DFT results

[PBE] CaCO (I4mm), (100) surface, 5.4 Å film: density of states within about 0.2 eV of the Fermi level = 0.681 states/eV per atom